Computed values

| Crystal | Symmetry | Method | DOS near E_F (about ±0.2 eV) [states/eV per atom] | Average electron speed at the Fermi level [10⁵ m/s] |
|---|---|---|---|---|
| Cd2BiCl | R-3m | rSCAN | 0.298 | 7.130 |